{"compound": "In2Si", "space_group": "C2/m, no. 12", "system": "spin-restricted", "method": "r²SCAN", "density [g/cm³]": 5.72, "atomisation energy per atom [eV per atom]": 3.15, "DOS at the Fermi level [per eV per atom]": 0.277}
{"compound": "Cu3IrO5", "space_group": "P21, no. 4", "method": "r²SCAN", "density [g/cm³]": 8.35, "energy relative to competing phases [meV atom⁻¹]": 51, "atomisation energy per atom [eV per atom]": 4.45, "DOS at the Fermi level [per eV per atom]": 0.19}
{"compound": "SrO2", "space_group": "I4/m", "method": "r²SCAN", "density [g/cm³]": 3.47, "energy relative to competing phases [meV atom⁻¹]": 82, "atomisation energy per atom [eV per atom]": 4.51, "observed": "SrO2 (tetragonal, I4/mmm): density 4.71 g/cm³ (X-ray density)"}
{"compound": "Ba3ScInN4", "space_group": "Pnna, no. 52", "method": "r²SCAN", "density [g/cm³]": 5.70, "energy relative to competing phases [meV atom⁻¹]": 132, "atomisation energy per atom [eV per atom]": 4.39}
{"compound": "Pr4Mn8GeSi3C4", "space_group": "P4mm, no. 99", "method": "r²SCAN", "density [g/cm³]": 5.74, "energy relative to competing phases [meV atom⁻¹]": 187, "DOS at the Fermi level [per eV per atom]": 0.48}
{"compound": "Ga2Si", "space_group": "P2/c, no. 13", "method": "r²SCAN", "density [g/cm³]": 4.69, "energy relative to competing phases [meV atom⁻¹]": 26, "atomisation energy per atom [eV per atom]": 3.42, "DOS at the Fermi level [per eV per atom]": 0.13}
{"compound": "WBe2C2", "space_group": "P63/mmc", "method": "r²SCAN", "density [g/cm³]": 9.29, "energy relative to competing phases [meV atom⁻¹]": 28, "atomisation energy per atom [eV per atom]": 6.37}
{"compound": "Ba4Zn3Fe2Si3O16", "space_group": "P1, no. 1", "method": "r²SCAN", "density [g/cm³]": 4.78, "energy relative to competing phases [meV atom⁻¹]": 33, "atomisation energy per atom [eV per atom]": 5.52}
{"compound": "Ti2RuO5", "space_group": "C2/c", "method": "r²SCAN+U", "density [g/cm³]": 5.41, "energy relative to competing phases [meV atom⁻¹]": 111}
{"compound": "Sr5Sn2Ge", "space_group": "P4/mbm, no. 127", "method": "r²SCAN", "density [g/cm³]": 4.28, "energy relative to competing phases [meV atom⁻¹]": 7, "atomisation energy per atom [eV per atom]": 3.16, "DOS at the Fermi level [per eV per atom]": 0.16}
{"compound": "ordered InTe0.5Se2.5", "space_group": "P1, no. 1", "method": "r²SCAN+rVV10", "density [g/cm³]": 5.49, "energy relative to competing phases [meV atom⁻¹]": 53, "atomisation energy per atom [eV per atom]": 3.04}
{"compound": "Y3WN5", "space_group": "Pnma, no. 62", "method": "r²SCAN", "density [g/cm³]": 6.27, "energy relative to competing phases [meV atom⁻¹]": 1, "atomisation energy per atom [eV per atom]": 6.47}
{"compound": "CaCuO2", "space_group": "I41/amd, no. 141", "method": "r²SCAN+U", "density [g/cm³]": 4.66}
{"compound": "Ag6SnF12", "space_group": "R-3, no. 148", "method": "r²SCAN", "density [g/cm³]": 5.74, "energy relative to competing phases [meV atom⁻¹]": 5, "atomisation energy per atom [eV per atom]": 3.25, "DOS at the Fermi level [per eV per atom]": 0.44}
{"compound": "ZnMnO2", "space_group": "Pca21, no. 29", "method": "r²SCAN+U", "density [g/cm³]": 5.03}
{"compound": "NiW2O7", "space_group": "Pnma, no. 62", "method": "r²SCAN+U+rVV10", "density [g/cm³]": 7.92, "energy relative to competing phases [meV atom⁻¹]": 42}